Simulation summary

Formula; Symmetry; System; Functional; Result
triclinic SnTeS4; #2; P-1 atomic arrangement with 50% mixed pairs; PET-OMat-S+D3(BJ) (machine-learned potential); total energy with respect to the C2/m-ordered phase -3.454 meV/atom
monoclinic Cs2N2F; #12; -; AM05; calculated bandgap energy 0.00 eV